ScAu2Ga in Fm-3m
functional: BEEF-vdW
mean atomic volume: 18.6 Å3/atom

rhombohedral In₃GaSe₂S₂ in R3m, No. 160, under biaxial strain of -1% in the (0001) plane
functional: r2SCAN+D3(BJ)
remark: without LO-TO splitting
ω_max(Γ): 299 1/cm

orthorhombic Ta₂W₂Ru in Fmmm, No. 69
functional: HSE06
mean atomic volume: 16.1 Å3/atom

AgPN2 in I-42d
functional: PET-OMAD-S (machine-learned potential)
mean atomic volume: 10.9 Å3/atom